- BaCdOSe (P63mc), point defect In_Cd, 1-in-8 replacement: GGA-PBEsol (remark: doubtful: the moment doesn't fit the electron count, so bands are partly filled on this k-mesh) total magnetization of the cell 0.555 μ_B, highest spin moment of any atom 0.049 μ_B
- Sc4Pd4SnPb (P4/m): GGA-PBEsol formation enthalpy -0.86 eV per atom
- fergusonite GdNbO4, point defect Ti_Gd, 1-in-4 replacement: HSE calculated electronic gap between occupied and empty levels 2.528 eV, total magnetization of the cell 22 μ_B, highest spin moment of any atom 6.936 μ_B
- CaHfGeO5 (C2/c), point defect N_O (site 1 of 3), 1-in-20 replacement: HSE calculated largest eigenvalue gap in the neighborhood of the Fermi level 2.989 eV, calculated electronic gap between occupied and empty levels 2.989 eV, total magnetization of the cell 1 μ_B, highest spin moment of any atom 0.717 μ_B
- CuGePSe (R3m), (11-20) surface, 17.3 Å film: HSE (remark: doubtful) calculated lowest direct bandgap 0.414 eV
- MnFe5Al6 (Cmmm), (010) surface, 18.2 Å film: GGA-PBEsol magnetic moment per atom 0.57 Bohr magnetons per atom
- Ti6C2O (P42/mnm), (001) facet, 18.3 Å thick: r²SCAN+D3(BJ)-ATM DOS within ~0.2 eV of E_F 0.654 states/eV per atom
- CuGa2AsSe2 (Cmc21), (110) facet, 11.9 Å thick: HSE calculated band gap 1.40 eV
- HfZr3Sb2P2 (P3m1): PET-OMat-S (machine-learned potential) C44 103.8 GPa, Poisson's ratio from the Hill-averaged bulk and shear moduli 0.252, v_L (polycrystal) 5.284 km s⁻¹, shear sound speed (polycrystalline) 3.042 km s⁻¹, θ_D^el 363.2 K
- Zr2ZnIn (Pmmm), (110) facet, 9.9 Å thick: PET-OMAD-S (machine-learned potential) surface energy per unit area 1.49 J m-2
- TaW2MoS8 (Cm), point defect P_S (site 1 of 8), 1-in-32 replacement: r²SCAN+D3(BJ) DOS within ~0.4 eV of E_F 0.303 states/eV per atom
- Au3Ag (I4/mmm), (100) facet, 4.1 Å thick: WC (remark: doubtful: it includes the strain energy of another functional's geometry) surface energy per unit area 1.20 J m-2
- InFeF3 (Pm-3m): r²SCAN near-E_F spin polarization -99.98 %, highest spin moment of any atom 3.626 μ_B
- BaLaSr2Zn (Cmcm): GGA-PBEsol cell volume per atom 40.5 Å³/atom
- ordered MoVS2.5Te1.5 (P3m1), point defect I_Te (site 1 of 3), 1-in-9 replacement: r²SCAN+rVV10 unit cell dimension a 3.327 Å, unit-cell edge length c 25.66 Å, ⟨d⟩ from the doped site to its 3 NNs 2.744 Å, volumetric strain based on volume per atom -0.171 %
- Y2Rh3Cu (R-3m), neutral point defect V_Rh, 24-atom cell, μ_i = μ_i(pure element): r²SCAN+rVV10 formation energy E_f 2.40 eV
- ordered ZnGe0.5Si0.5As2 (I-4): HSE electron effective mass 0.18 m0
- Ta3NbIr5 (Imm2): TM (remark: doubtful: the cells may differ in a second way, such as a distortion that only some of them made, so their differences needn't come from the stated change) DOS within ~0.4 eV of E_F 0.565 states/eV per atom
- Hf2Ti3Al2C3 (R3m), neutral point defect V_Hf (6-fold site), 40-atom cell, μ_i = μ_i(pure element): r²SCAN formation energy E_f 7.61 eV
- NbW3S7Te (P3m1), point defect N_S (site 4 of 7), 1-in-21 replacement: r²SCAN+D3(BJ)-ATM+SOC DOS within ~0.4 eV of E_F 0.312 states/eV per atom
- MgIn4Ga4 (I4/mmm), (001) facet, 4.7 Å thick: r²SCAN calculated band gap 0.00 eV
- IrIn (C2/m), (100) facet, 12.0 Å thick: HSE DOS within ~0.2 eV of E_F 0.406 states/eV per atom
- layered hexagonal MgMoN2, point defect Au_Mo, 1-in-8 replacement: DFT-LDA (remark: doubtful: it includes the strain energy of another functional's geometry) substitution energy 9.34 eV
- RbCdBiBr5Cl (P1): HSE cell volume per atom 38.7 Å³/atom
- PuRh3 (Pm-3m): HSE DOS within ~0.2 eV of E_F 1.633 states/eV per atom, average electron speed at the Fermi level 3.007 10⁵ m/s
- CuIn2Sn2 (C2/c), (110) surface, 11.2 Å film: GGA-PBEsol mean nearest-neighbour (NN) spacing 2.636 Å, separation of the film's two opposite outermost atomic planes 10.05 Å, minimum interatomic distance 2.580 Å
- CaLaNi4In2 (Pmm2), neutral La-on-In antisite (site 1 of 2), 32-atom cell, from the pure elements: GGA-PBEsol formation energy E_f 1.01 eV
- NiAuSnSb (P3m1): GGA-PBEsol cell volume per atom 19.5 Å³/atom
- ZnMn2Te4 (I41/amd), point defect Cd_Zn, 1-in-4 replacement: HSE substitution energy 0.10 eV
- La2Pt3SnSi4 (C222), Ga substituting for Si (site 2 of 3), 1 in 12: MACE-MPA-0 (machine-learned potential) substitution energy 0.21 eV
- MgV5Ru6 (Immm): MACE-MPA-0 (machine-learned potential) bulk modulus B_0 230 GPa
- VAgAl2 (P4/mmm), neutral point defect Ag_V, 32-atom cell, μ_i = μ_i(pure element): SevenNet-0 (machine-learned potential) formation energy E_f 0.65 eV